Computed values

formula & space group & system & theory & V/N [A^3/atom] \\
\hline
PtAg$_{3}$ & Pm$\bar{3}$m & - & PET-OMat-S (machine-learned potential) & 17 \\
Cd$_{2}$MgPAs & P3m1 & - & PBE+D3(BJ) & 21 \\
ilmenite-type TiSnO$_{3}$ & R$\bar{3}$ & - & GGA-PBEsol & 15 \\
ordered In$_{0.5}$Al$_{0.5}$P & P$\bar{4}$m2 & under uniaxial strain of +1% in the [001] direction & GFN1-xTB (tight binding) & 24 \\